At the DFT (PBEsol) level, Cu2 Sc1 Sn3 (space group P6/mmm) shows a volume per atom of 21.3 Å3/atom. At the HSE06 hybrid DFT level, LiThNSe (space group R-3m) shows a calculated E_g of 2.73 eV.